## thallium samarium sulfide TlSmS2 in R-3m
r2SCAN+rVV10 results
modulus of rigidity (G): 28.4 GPa
elastic modulus: 71.7 GPa
Poisson's ratio σ: 0.26
ρ: 6.48 g cm⁻³
B: 50.7 GPa
universal anisotropy factor AU: 0.65

## thallium silver aluminum chloride Tl2AgAlCl6 in P-3m1
r2SCAN+rVV10 shifted to the HSE06 gap results
optical absorption edge at 1 μm⁻¹ (direct transitions only): 4.86 eV
calculated onset energy in excess of the band gap Eg: 0.23 eV
optical absorption edge at 10 μm⁻¹ (direct transitions only): 5.11 eV
α at 589 nm (direct transitions only): 0.00 per μm
ideal PCE at 0.5 μm absorber thickness (direct transitions only): 0.0 %